| compound | space group | method | result |
|---|---|---|---|
| monoclinic LaBi3S6 | #11 | r²SCAN+rVV10 | avg. Bader charge (La) 1.92 e; avg. Bader charge (Bi) 1.38 e; avg. Bader charge (S) -1.01 e |
| rhombohedral Ta2Co3Au2 | #166 | DFT-r2SCAN | lightness (L*) 77; a* (CIELAB colour) 2; CIE 1976 b* coordinate 2; CIELAB chroma C* 3 |
| Sr2SiO4 | Fddd | r²SCAN shifted to the HSE06 gap | optical absorption edge at 1 μm⁻¹ (direct transitions only) 6.33 eV; calculated offset of the absorption onset above the band gap 0.65 eV; optical absorption edge at 10 μm⁻¹ (direct transitions only) 7.07 eV; absorption coefficient at 589 nm from direct transitions 0.00 per μm; ideal PCE at 0.5 μm absorber thickness (direct transitions only) 0.0 % |
| orthorhombic MoFeP | #62 | DFT-r2SCAN | bulk modulus B0 284 GPa |
| CaAgF4 | I41/a | DFT-HSE06 | calculated lowest direct bandgap 3.10 eV |
| trigonal NaCoZnH6 | #149 | DFT-r2SCAN | mean atomic volume 9.1 Å3/atom |
| monoclinic Rb4AgAuBi2 | #12 | r²SCAN+rVV10 | E_form -0.44 eV/atom |
| orthorhombic Ti2Ir3Pt3 | #47 | DFT-r2SCAN | reflectance at 450 nm 65 %; reflectance at 550 nm 64 %; reflectance at 633 nm 63 %; reflectance at 650 nm 62 % |